According to r2SCAN+rVV10, Zr<sub>2</sub>Te<sub>5</sub> (P6<sub>3</sub>/mmc, no. 194) has a mass density of 5.94 g/cm³, a signed distance to the hull of all other phases (positive above) of 203 meV atom⁻¹, a cohesion energy of 4.22 eV atom⁻¹ and an electronic density of states at the Fermi level N(E<sub>F</sub>) of 0.69 per eV per atom. At the r2SCAN+rVV10 level, Co<sub>2</sub>TeO<sub>6</sub> (P-31m, no. 162) shows a mass density of 5.83 g/cm³, a signed distance to the hull of all other phases (positive above) of 79 meV atom⁻¹ and a cohesion energy of 4.47 eV atom⁻¹. At the r²SCAN level, Zn<sub>2</sub>WO<sub>4</sub> (R3m, no. 160) (NM calculation) shows a mass density of 7.76 g/cm³ and a cohesion energy of 4.94 eV atom⁻¹. At the r²SCAN level, KSnSb (P63mc) shows a mass density of 4.20 g/cm³ and a cohesion energy of 2.64 eV atom⁻¹. At the r²SCAN level, ScTa<sub>3</sub>Fe<sub>6</sub>Co<sub>2</sub> (P3m1, no. 156) shows a mass density of 10.59 g/cm³, a cohesion energy of 5.55 eV atom⁻¹ and an electronic density of states at the Fermi level N(E<sub>F</sub>) of 0.877 per eV per atom. At the r2SCAN+rVV10 level, β-Fe<sub>4</sub>Se<sub>5</sub> shows a mass density of 5.00 g/cm³ and a cohesion energy of 4.09 eV atom⁻¹. At the r2SCAN+rVV10 level, Lu<sub>4</sub>O<sub>5</sub> (C2/m, no. 12) shows a mass density of 9.89 g/cm³, a signed distance to the hull of all other phases (positive above) of 78 meV atom⁻¹ and a cohesion energy of 7.17 eV atom⁻¹. At the r²SCAN level, BaCrMoTe<sub>4</sub> (P1, no. 1) shows a mass density of 5.94 g/cm³, a signed distance to the hull of all other phases (positive above) of 74 meV atom⁻¹, a cohesion energy of 3.70 eV atom⁻¹ and an electronic density of states at the Fermi level N(E<sub>F</sub>) of 0.22 per eV per atom. At the r²SCAN level, dicobalt trioxide (Co<sub>2</sub>O<sub>3</sub>) (C2/m, no. 12) shows a mass density of 5.72 g/cm³, a signed distance to the hull of all other phases (positive above) of 96 meV atom⁻¹ and a cohesion energy of 4.82 eV atom⁻¹. Experimentally, Co2O3 (phase not stated) has a density of 5.18 g/cm³ (288 to 298 K). According to r2SCAN+U, CdMn<sub>3</sub>Ti<sub>2</sub>O<sub>8</sub> (P222<sub>1</sub>, no. 17) has a mass density of 4.95 g/cm³ and a signed distance to the hull of all other phases (positive above) of 26 meV atom⁻¹. At the r2SCAN+rVV10 level, NbNi3P3 (Pmmn) (no spin) shows a mass density of 6.57 g/cm³, a cohesion energy of 5.15 eV atom⁻¹ and an electronic density of states at the Fermi level N(E<sub>F</sub>) of 0.372 per eV per atom. At the r²SCAN level, Ca3RhBi3 (P-6m2) shows a mass density of 7.06 g/cm³ and a cohesion energy of 3.42 eV atom⁻¹. According to r²SCAN, CrV<sub>2</sub>O<sub>7</sub> (C2/c, no. 15) has a mass density of 4.46 g/cm³, a signed distance to the hull of all other phases (positive above) of 60 meV atom⁻¹, a cohesion energy of 5.61 eV atom⁻¹ and an electronic density of states at the Fermi level N(E<sub>F</sub>) of 0.08 per eV per atom. At the r²SCAN level, tungsten dinitride (WN<sub>2</sub>) (P-6m2, no. 187) (NM calculation) shows a mass density of 12.32 g/cm³ and a cohesion energy of 6.21 eV atom⁻¹. As measured, WN2 (phase not stated) has a density of 7.7 g/cm³ (298 K). According to r2SCAN+rVV10, Ta(BF4)F4 (I-42m) has a mass density of 4.79 g/cm³, a signed distance to the hull of all other phases (positive above) of 109 meV atom⁻¹ and a cohesion energy of 5.36 eV atom⁻¹. According to r2SCAN+rVV10, Ti<sub>2</sub>OSe<sub>2</sub> (P6<sub>3</sub>/m, no. 176) has a mass density of 5.01 g/cm³, a signed distance to the hull of all other phases (positive above) of 47 meV atom⁻¹, a cohesion energy of 5.57 eV atom⁻¹ and an electronic density of states at the Fermi level N(E<sub>F</sub>) of 0.29 per eV per atom. According to r²SCAN, LaMoN<sub>3</sub> (R3c, no. 161) has a mass density of 7.00 g/cm³, a signed distance to the hull of all other phases (positive above) of -7 meV atom⁻¹ and a cohesion energy of 5.88 eV atom⁻¹. According to r2SCAN+rVV10, KMgAs (P4/nmm, no. 129) has a mass density of 2.92 g/cm³, a signed distance to the hull of all other phases (positive above) of -125 meV atom⁻¹ and a cohesion energy of 2.79 eV atom⁻¹. According to r²SCAN, Ba<sub>2</sub>Si(BF<sub>4</sub>)<sub>2</sub>F<sub>6</sub> (R3, no. 146) has a mass density of 3.63 g/cm³, a signed distance to the hull of all other phases (positive above) of 30 meV atom⁻¹ and a cohesion energy of 5.37 eV atom⁻¹. According to r²SCAN, CuGe<sub>2</sub>N<sub>3</sub> (Cmc2<sub>1</sub>, no. 36) has a mass density of 6.19 g/cm³ and a cohesion energy of 4.36 eV atom⁻¹. According to r²SCAN, Ca<sub>3</sub>LaNiTi<sub>2</sub>N<sub>6</sub> (I4mm, no. 107) has a mass density of 4.34 g/cm³, a signed distance to the hull of all other phases (positive above) of 33 meV atom⁻¹, a cohesion energy of 5.46 eV atom⁻¹ and an electronic density of states at the Fermi level N(E<sub>F</sub>) of 0.12 per eV per atom. According to r2SCAN+rVV10, MgMn2Rh2P4 (P21/m) has a mass density of 6.00 g/cm³, a signed distance to the hull of all other phases (positive above) of 112 meV atom⁻¹, a cohesion energy of 4.47 eV atom⁻¹ and an electronic density of states at the Fermi level N(E<sub>F</sub>) of 0.39 per eV per atom. At the r²SCAN level, CoNiAs (Cmcm) shows a mass density of 8.76 g/cm³, a cohesion energy of 4.10 eV atom⁻¹ and an electronic density of states at the Fermi level N(E<sub>F</sub>) of 0.469 per eV per atom. At the r²SCAN level, Sr<sub>5</sub>ZnP<sub>4</sub> (Pnma, no. 62) (NM calculation) shows a mass density of 3.84 g/cm³ and a cohesion energy of 3.62 eV atom⁻¹.